GGA-PBEsol predicts that a 2D sheet of CaZnCl4 has a calculated band gap Eg of 4.2 eV.
GGA-PBE predicts that silica (C2) (+2% (001) biaxial strain) has a lattice parameter along the a axis of 7.817 Å, a b-axis length of 12.31 Å, a c-axis length of 4.923 Å, a D_calc of 1.855 g/cm^3, a mean NN distance of 1.633 Å and a min. O–1NN distance of 1.623 Å. In experiments on unstrained SiO2 (α), the density is 2.6 g/cm³.